DFT results

| crystal | space group | system | theory | remark | result |
|---|---|---|---|---|---|
| Li2Ga2Se3Te | P3m1 | - | PBE+D3(BJ) | - | atomic volume 24.9 A^3/atom |
| NiPt2Fe | No. 123 | - | rSCAN | - | magnetization M 1.26 μB/atom |
| PbGe2SiO8 | No. 35 | - | PBEsol | - | CBM effective mass 0.19 m_e |
| ordered Cd0.4Zn0.6S0.6Se0.4 | No. 160 | - | SevenNet-0 (machine-learned potential) | - | atomic volume 23.9 A^3/atom |
| GeSi5C6 | No. 156 | -4.5% equibiaxial strain in (0001) | PBEsol | - | atomic volume 9.8 A^3/atom |
| Cd3PbS3Se | P3m1 | on the lattice of Cd3HgS3Se | PBE | - | hole effective mass mh* harmonically averaged over directions 1.075 m_e |
| TiSc2BaO6 | No. 155 | - | r2SCAN | - | CBM effective mass 1.14 m_e |
| Al3GaIn2N6 | No. 8 | +1.5% equibiaxial strain in (001), other strain components zero | PBEsol | - | hole effective mass mh* harmonically averaged over directions 1.429 m_e; elastic strain energy 6.487 meV/atom; mean in-plane normal stress in the tension-positive convention 5.741 GPa |
| VCl2 | No. 12 | -3% equibiaxial strain in (001), other strain components zero | PBE+D3(BJ) | doubtful | CBM effective mass 1.55 m_e |
| Pb4Sn2C3Ge3 | No. 156 | - | PET-MAD-S 1.6 (machine-learned potential) | doubtful: it relaxed to a cell whose proportions differ from the given one's by over 8% | E_form 0.85 eV per atom |
| TeSe5 | No. 1 | -2% [001] uniaxial strain | PBEsol | without LO-TO splitting | highest-frequency Γ mode without LO–TO splitting 207 cm^-1 |
| ordered Rb1.5K0.5MnF6 | No. 115 | - | PBE+U | - | length of lattice vector a 6.100 Å; c-axis lattice parameter 8.621 Å |